{"formula": "Mg5(CO3)4(OH)2·4H2O", "sg": "P21/c", "xc": "r²SCAN+rVV10 shifted to the HSE06 gap", "threshold energy for direct absorption of 1 per micrometer [eV]": 7.50, "calculated absorption onset relative to the band gap [eV]": 0.96, "threshold energy for direct absorption of 10 per micrometer [eV]": 8.32, "direct-transition absorption coefficient α(589 nm) [per μm]": 0.00, "limiting efficiency of a 0.5-micrometre-thick solar cell based on the direct absorption spectrum [%]": 0.0}
{"formula": "silicon(IV) sulfide", "sg": "C2, No. 5", "xc": "r²SCAN+rVV10 shifted to the HSE06 gap", "threshold energy for direct absorption of 1 per micrometer [eV]": 3.98, "calculated absorption onset relative to the band gap [eV]": 0.28, "threshold energy for direct absorption of 10 per micrometer [eV]": 4.37, "direct-transition absorption coefficient α(589 nm) [per μm]": 0.00, "limiting efficiency of a 0.5-micrometre-thick solar cell based on the direct absorption spectrum [%]": 0.0}
{"formula": "KTbMgBr6", "sg": "P-31c, No. 163", "xc": "r²SCAN+rVV10 shifted to the HSE06 gap", "remark": "4f levels left out", "threshold energy for direct absorption of 1 per micrometer [eV]": 5.64, "calculated absorption onset relative to the band gap [eV]": 0.11, "threshold energy for direct absorption of 10 per micrometer [eV]": 5.73, "direct-transition absorption coefficient α(589 nm) [per μm]": 0.00, "limiting efficiency of a 0.5-micrometre-thick solar cell based on the direct absorption spectrum [%]": 0.0}
{"formula": "Fr2AuBr", "sg": "R-3m, No. 166", "xc": "r²SCAN+rVV10 shifted to the HSE06 gap", "threshold energy for direct absorption of 1 per micrometer [eV]": 3.54, "calculated absorption onset relative to the band gap [eV]": 0.47, "threshold energy for direct absorption of 10 per micrometer [eV]": 3.72, "direct-transition absorption coefficient α(589 nm) [per μm]": 0.00, "limiting efficiency of a 0.5-micrometre-thick solar cell based on the direct absorption spectrum [%]": 1.0}
{"formula": "Ba2CaO3", "sg": "P-3m1", "xc": "r²SCAN shifted to the HSE06 gap", "threshold energy for direct absorption of 1 per micrometer [eV]": 3.82, "calculated absorption onset relative to the band gap [eV]": 0.16, "threshold energy for direct absorption of 10 per micrometer [eV]": 5.21, "direct-transition absorption coefficient α(589 nm) [per μm]": 0.00, "limiting efficiency of a 0.5-micrometre-thick solar cell based on the direct absorption spectrum [%]": 0.2}
{"formula": "SrSiN2", "sg": "P21/c", "xc": "r²SCAN shifted to the HSE06 gap", "threshold energy for direct absorption of 1 per micrometer [eV]": 4.69, "calculated absorption onset relative to the band gap [eV]": 0.62, "threshold energy for direct absorption of 10 per micrometer [eV]": 5.23, "direct-transition absorption coefficient α(589 nm) [per μm]": 0.00, "limiting efficiency of a 0.5-micrometre-thick solar cell based on the direct absorption spectrum [%]": 0.0}
{"formula": "MgZnSnF6", "sg": "P312, No. 149", "xc": "r²SCAN shifted to the HSE06 gap", "threshold energy for direct absorption of 1 per micrometer [eV]": 5.28, "calculated absorption onset relative to the band gap [eV]": 0.31, "threshold energy for direct absorption of 10 per micrometer [eV]": 5.51, "direct-transition absorption coefficient α(589 nm) [per μm]": 0.00, "limiting efficiency of a 0.5-micrometre-thick solar cell based on the direct absorption spectrum [%]": 0.0}
{"formula": "PbPu2Cl8", "sg": "C2/m, No. 12", "xc": "r²SCAN+rVV10 shifted to the HSE06 gap", "threshold energy for direct absorption of 1 per micrometer [eV]": 3.55, "calculated absorption onset relative to the band gap [eV]": 0.07, "threshold energy for direct absorption of 10 per micrometer [eV]": 5.51, "direct-transition absorption coefficient α(589 nm) [per μm]": 0.00, "limiting efficiency of a 0.5-micrometre-thick solar cell based on the direct absorption spectrum [%]": 0.7}
{"formula": "BiPtSbO6", "sg": "P-31c, No. 163", "xc": "r²SCAN shifted to the HSE06 gap", "threshold energy for direct absorption of 1 per micrometer [eV]": 3.01, "calculated absorption onset relative to the band gap [eV]": 0.18, "threshold energy for direct absorption of 10 per micrometer [eV]": 3.61, "direct-transition absorption coefficient α(589 nm) [per μm]": 0.00, "limiting efficiency of a 0.5-micrometre-thick solar cell based on the direct absorption spectrum [%]": 4.5}
{"formula": "olivine-type NaHoGeO4", "xc": "r²SCAN shifted to the HSE06 gap", "remark": "4f levels left out", "threshold energy for direct absorption of 1 per micrometer [eV]": 5.74, "calculated absorption onset relative to the band gap [eV]": 0.23, "threshold energy for direct absorption of 10 per micrometer [eV]": 6.53, "direct-transition absorption coefficient α(589 nm) [per μm]": 0.00, "limiting efficiency of a 0.5-micrometre-thick solar cell based on the direct absorption spectrum [%]": 0.0}
{"formula": "TlCr(SeO4)2", "sg": "P-3, No. 147", "xc": "r²SCAN shifted to the HSE06 gap", "threshold energy for direct absorption of 1 per micrometer [eV]": 5.00, "calculated absorption onset relative to the band gap [eV]": 0.38, "threshold energy for direct absorption of 10 per micrometer [eV]": 5.56, "direct-transition absorption coefficient α(589 nm) [per μm]": 0.00, "limiting efficiency of a 0.5-micrometre-thick solar cell based on the direct absorption spectrum [%]": 0.0}
{"formula": "CsP2AtO8", "sg": "C2/m", "xc": "r²SCAN shifted to the HSE06 gap + spin-orbit coupling", "threshold energy for direct absorption of 1 per micrometer [eV]": 3.03, "calculated absorption onset relative to the band gap [eV]": 0.07, "threshold energy for direct absorption of 10 per micrometer [eV]": 3.20, "direct-transition absorption coefficient α(589 nm) [per μm]": 0.00, "limiting efficiency of a 0.5-micrometre-thick solar cell based on the direct absorption spectrum [%]": 4.1}
{"formula": "ScGaO3", "sg": "P63cm", "xc": "r²SCAN shifted to the HSE06 gap", "threshold energy for direct absorption of 1 per micrometer [eV]": 5.22, "calculated absorption onset relative to the band gap [eV]": 0.23, "threshold energy for direct absorption of 10 per micrometer [eV]": 5.94, "direct-transition absorption coefficient α(589 nm) [per μm]": 0.00, "limiting efficiency of a 0.5-micrometre-thick solar cell based on the direct absorption spectrum [%]": 0.0}
{"formula": "Cs3LaAc2S6", "sg": "C2/m, No. 12", "xc": "r²SCAN+rVV10 shifted to the HSE06 gap", "threshold energy for direct absorption of 1 per micrometer [eV]": 3.60, "calculated absorption onset relative to the band gap [eV]": 0.11, "threshold energy for direct absorption of 10 per micrometer [eV]": 3.84, "direct-transition absorption coefficient α(589 nm) [per μm]": 0.00, "limiting efficiency of a 0.5-micrometre-thick solar cell based on the direct absorption spectrum [%]": 0.9}
{"formula": "Na3CeI4Br2", "sg": "C2, No. 5", "xc": "r²SCAN+U shifted to the HSE06 gap", "threshold energy for direct absorption of 1 per micrometer [eV]": 5.02, "calculated absorption onset relative to the band gap [eV]": 0.74, "threshold energy for direct absorption of 10 per micrometer [eV]": 6.05, "direct-transition absorption coefficient α(589 nm) [per μm]": 0.00, "limiting efficiency of a 0.5-micrometre-thick solar cell based on the direct absorption spectrum [%]": 0.0}
{"formula": "NaLuCr2O8", "sg": "I-4m2, No. 119", "xc": "r²SCAN shifted to the HSE06 gap", "threshold energy for direct absorption of 1 per micrometer [eV]": 3.61, "calculated absorption onset relative to the band gap [eV]": 0.16, "threshold energy for direct absorption of 10 per micrometer [eV]": 4.02, "direct-transition absorption coefficient α(589 nm) [per μm]": 0.00, "limiting efficiency of a 0.5-micrometre-thick solar cell based on the direct absorption spectrum [%]": 0.8}